## Zn on Mo's site in amorphous MoN, mean over sites
r²SCAN results
remark: not checked against measurements; a learned potential made the glass; other atoms move most in some hops; only 2 sites gave a value; sites were chosen for an easy hop of the host's atom
barrier to jump into a neighbouring Mo vacancy: 0.52 eV

## Li_Mo in a-MoN, mean over sites
r²SCAN results
remark: not checked against measurements; a learned potential made the glass; other atoms move most in some hops; only 2 sites gave a value; sites were chosen for an easy hop of the host's atom
barrier to jump into a neighbouring Mo vacancy: 0.48 eV